Simulation summary

At the HSE06 (partly with r2SCAN force constants) + T-matrix and Boltzmann transport level, Cr on Ga's site in alpha-Ga2O3 in R-3c (neutral, 3 unpaired electrons, 1e20 defects/cm³, averaged over directions) (remark: the same calculation in r2SCAN missed its lab check; leaves out scattering by the defect's spin or reorientation) shows a κL (300 K, defect mass perturbation only) of 14.6 W/m-K and a LTC at 300 K with the defect modelled solely by changes in interatomic force constants of 14.5 W/m-K. According to DD-PBE0 on HSE06 geometries, a Sc dopant on a Si site in sinoite (disilicon dinitride oxide) (charge 0, spin 1/2, about C1 symmetry, nucleus: N with 2 Si at 1.75 Å and 1 Sc at 2.19 Å, with the most spin) has an isotropic hyperfine parameter A_iso of ¹⁴N of 25.9 MHz, an axial part b of the ¹⁴N hyperfine interaction (A∥ = a_iso + 2b) of 38.7 MHz, a ¹⁴N nuclear quadrupole coupling constant of 5.29 MHz and an atomic spin population (Voronoi partitioning) of 0.842 electrons.